DFT results

Ag4Mn3O8 (space group P41212) by r2SCAN+U -> volume 12 Å³ per atom
LaGaSb2 (space group C2221) by HSE06+D3 -> volume 26 Å³ per atom